crystal & space group & system & theory & remark & result \\
\hline
wurtzite boron nitride & - & +1% axial strain in the [0001] direction & SevenNet-l3i5 (machine-learned potential) & - & strain energy 1.418 meV per atom; applied uniaxial stress (σ > 0 for tension) 7.614 GPa \\
HfZr3O8 & Amm2 & +1.5% uniaxial strain along [010] & CHGNet 0.3.0+D3(BJ) (machine-learned potential) & - & strain energy 1.284 meV per atom; applied uniaxial stress (σ > 0 for tension) 2.481 GPa \\
cesium rubidium tin fluoride CsRbSnF6 & P3m1 & biaxially strained by +2% in the (10-10) plane, cell otherwise fixed & DFT (LDA) & - & strain energy 3.763 meV per atom; mean in-plane stress σ_∥ (positive = tensile) 1.776 GPa \\
SiO2 (silica) & C2/c & -0.75% isotropic strain within the (001) plane & DFT (PBE) & - & strain energy 0.553 meV per atom; mean in-plane stress σ_∥ (positive = tensile) -0.505 GPa \\
ordered In0.75Ga0.25P0.75Sb0.25 & Pmm2 & under +2.25% shear between [001] and [100] & PET-OMat-S (machine-learned potential) & - & strain energy 1.561 meV per atom; τ 0.829 GPa \\
ZrSiS (zirconium silicon sulfide) & P4/nmm & +1% isotropic strain within the (001) plane & DFT (r2SCAN) & - & strain energy 3.038 meV per atom; mean in-plane stress σ_∥ (positive = tensile) 2.800 GPa \\
CuZr intermetallic & Pm-3m & +1% isotropic strain within the (111) plane & PET-OMat-S (machine-learned potential) & - & strain energy 1.825 meV per atom; mean in-plane stress σ_∥ (positive = tensile) 1.706 GPa \\
thortveitite-type cadmium pyroarsenate & - & -3.6% axial strain in the [001] direction & DFT (PBEsol) & - & strain energy 3.756 meV per atom; applied uniaxial stress (σ > 0 for tension) -2.193 GPa \\
SiPBr & Ima2 & +3% axial strain in the [001] direction & PBE+D3(BJ) & - & strain energy 0.752 meV per atom; applied uniaxial stress (σ > 0 for tension) 0.325 GPa \\
ZrSiO4 (zirconium silicate) & F-43m & -1% isotropic strain within the (110) plane & DFT (PBEsol) & - & strain energy 1.545 meV per atom; mean in-plane stress σ_∥ (positive = tensile) -1.033 GPa \\
19H-silicon carbide & - & +1.2% isotropic strain within the (0001) plane & CHGNet 0.3.0+D3(BJ) (machine-learned potential) & - & strain energy 3.044 meV per atom; mean in-plane stress σ_∥ (positive = tensile) 3.902 GPa \\
MnFe2Ni9 intermetallic & P4/mmm & +0.8% isotropic strain within the (001) plane & MEAM (force field) & - & strain energy 1.149 meV per atom; mean in-plane stress σ_∥ (positive = tensile) 2.022 GPa \\
ordered Mg0.5Cd0.5S & R3m & +1.5% isotropic strain within the (10-10) plane & MACE-MPA-0 (machine-learned potential) & - & strain energy 2.533 meV per atom; mean in-plane stress σ_∥ (positive = tensile) 1.101 GPa \\
PdCo5 & P-6m2 & +2.4% biaxial strain in the (11-20) plane & DFT (PBE) & doubtful & strain energy 13.52 meV per atom \\
Ge2ZrSnO6 & R3m & +2% biaxial strain in the (10-10) plane, other dimensions held & MACE-MPA-0 (machine-learned potential) & - & strain energy 7.096 meV per atom; mean in-plane stress σ_∥ (positive = tensile) 3.691 GPa \\
ordered In0.4Ga0.6P0.6As0.4 & Cm & -0.75% isotropic strain within the (100) plane & PET-OMAD-S+D3(BJ) (machine-learned potential) & - & strain energy 1.115 meV per atom; mean in-plane stress σ_∥ (positive = tensile) -1.040 GPa \\
zirconium platinum sulfide ZrPtS4 & P2/m & +3% axial strain in the [010] direction & HSE03 & doubtful: it includes the strain energy of another functional's geometry & strain energy 7.257 meV per atom \\
WTe2 (tungsten ditelluride) & - & 2D sheet, uniaxial strain of +0.8% in the sheet plane, transverse to the shortest primitive vector & DFT (PBEsol) & - & strain energy 0.595 meV per atom; σ_2D (uniaxial, tensile positive) 0.754 N/m \\
In4Al2As3Sb3 & P3m1 & +1.6% uniaxial strain along [11-20] & PET-OMat-S (machine-learned potential) & - & strain energy 1.441 meV per atom; applied uniaxial stress (σ > 0 for tension) 0.951 GPa \\
MgCd2O3 & P-3m1 & -2% biaxial strain in the (0001) plane & DFT (PBE) & - & strain energy 7.552 meV per atom; mean in-plane stress σ_∥ (positive = tensile) -4.843 GPa \\
Na2MgSn & P63/mmc & +3% biaxial strain in the (0001) plane & PET-OMat-S (machine-learned potential) & - & strain energy 10.74 meV per atom; mean in-plane stress σ_∥ (positive = tensile) 1.905 GPa \\
calcium cadmium molybdenum oxide CaCdMo2O8 & I-4 & biaxially strained by +1% in the (100) plane, cell otherwise fixed & SevenNet-l3i5 (machine-learned potential) & - & strain energy 1.444 meV per atom; mean in-plane stress σ_∥ (positive = tensile) 1.693 GPa \\
SrGeMoO6 & P312 & biaxially strained by -2.25% in the (11-20) plane, cell otherwise fixed & DFT (PBE) & - & strain energy 10.16 meV per atom; mean in-plane stress σ_∥ (positive = tensile) -5.249 GPa \\
TaNb2VO10 & Amm2 & -1% biaxial strain in the (100) plane & PET-OMat-S (machine-learned potential) & - & strain energy 2.043 meV per atom; mean in-plane stress σ_∥ (positive = tensile) -1.985 GPa \\
ordered MgSn0.5Si0.5N2 & C2 & +3.6% isotropic strain within the (001) plane & SevenNet-l3i5 (machine-learned potential) & - & strain energy 24.65 meV per atom; mean in-plane stress σ_∥ (positive = tensile) 8.513 GPa \\
SnGeSi & P3m1 & +2.4% axial strain in the [0001] direction & GFN1-xTB (tight binding) & - & strain energy 4.262 meV per atom; applied uniaxial stress (σ > 0 for tension) 2.183 GPa \\
MnPS3 & - & sheet, +1.5% biaxial strain in its plane & PET-OMat-S (machine-learned potential) & - & strain energy 3.578 meV per atom; mean in-plane stress (σ_xx + σ_yy)/2 (negative in compression) 1.150 N/m \\
rutile titanium dioxide & P4_2/mnm & +1.5% axial strain in the [001] direction & revPBE & doubtful: it includes the strain energy of another functional's geometry & strain energy -2.209 meV per atom \\
RuCo intermetallic & P3m1 & -0.8% axial strain in the [0001] direction & MACE-MPA-0 (machine-learned potential) & - & strain energy 0.982 meV per atom; applied uniaxial stress (σ > 0 for tension) -3.132 GPa \\
B3 aluminum arsenide & - & -1% isotropic strain within the (111) plane & DFT (PBE) & - & strain energy 2.272 meV per atom; mean in-plane stress σ_∥ (positive = tensile) -1.566 GPa \\
GaS (gallium(II) sulfide) & - & 2D sheet, biaxial strain ε_∥ = +2.4% & DFT (LDA) & - & strain energy 10.54 meV per atom; mean in-plane stress (σ_xx + σ_yy)/2 (negative in compression) 2.440 N/m \\
sulvanite Cu3NbS4 & P-43m & +2% uniaxial strain along [001] & MACE-MPA-0 (machine-learned potential) & - & strain energy 2.174 meV per atom; applied uniaxial stress (σ > 0 for tension) 1.603 GPa \\